Computed values

crystal & symmetry & method & result \\
\hline
GaIn$_3$As$_3$P strained by −1.15% & - & GGA-PBEsol & formation energy relative to the binaries 33.9 meV per atom \\
SrPdP(110) surface & P2$_1$/c & r2SCAN meta-GGA & work function φ 2.82 eV \\
omega-phase FeCu$_2$Al$_7$ & - & r2SCAN meta-GGA & total magnetic moment per atom 0.00 μB per atom \\
VMn & P4/nmm & GGA-PBE & volumetric mass density 7.37 g cm⁻³; energy above the convex hull of competing phases 164 meV per atom; cohesion energy 4.76 eV atom⁻¹; DOS(E$_F$) 1.04 per eV per atom \\
LaCuI$_4$ & I4$_1$/a & r2SCAN meta-GGA & total magnetic moment per atom 0.00 μB per atom \\
F–Si(CH2)–O–Si–H dimers at +2% strain & - & GGA-PBE & strain and steric energy penalty 0.91 eV per dimer \\
perovskite barium stannate(100) surface & - & r²SCAN+rVV10 & surface energy 1.42 J/m² \\
1100 °C-grown Si with 10^19/cm³ Ga doping & - & VASP (PBEsol) & log10 of the free hole concentration p in cm⁻³ 19.00; common logarithm of the compensating charge per cubic centimetre 13.31; supersaturation in energy terms -0.385 eV \\